Computed values

Q: What does LAK on r²SCAN geometries give for an In atom (neighbours O at 2.02, 2.08, 2.12 and 2.15 Å; nearest metal Zn at 3.28 Å; 6.05 Å from the defect) at an O vacancy (charge +1; the missing O was bonded to 1 In, 1 Ga and 1 Zn; nearest metals In at 1.8 Å, Zn at 2.1 Å, Ga at 2.8 Å, In at 3.0 Å and Ga at 3.3 Å) in amorphous InGaZnO4 of low density (5.24 g/cm³) (remark: not checked against measurements; a learned potential made the glass; the isotropic part lacks core polarization; this form is never the stable one in HSE06)?
A: The isotropic ¹¹⁵In hyperfine coupling is 33.6 MHz, the principal ¹¹⁵In hyperfine value (smallest in size) is 33.3 MHz, the principal ¹¹⁵In hyperfine value (middle in size) is 33.4 MHz and the principal ¹¹⁵In hyperfine value (largest in size) is 34.1 MHz.